DFT results

| formula | symmetry | case | theory | remark | mean bond-length relaxation (d_relaxed − d_ideal)/d_ideal from the ideal cut [%] | maximum internuclear distance across the wire [Å] |
|---|---|---|---|---|---|---|
| cubic nickel monoaluminide (NiAl) | Pm-3m | free-standing [110] nanowire (d = 0.47 nm), 6 atoms/cell, cell formula Al3Ni3 | r2SCAN | magnetic here, unlike the bulk, perhaps spuriously | -4.6 | 3.8 |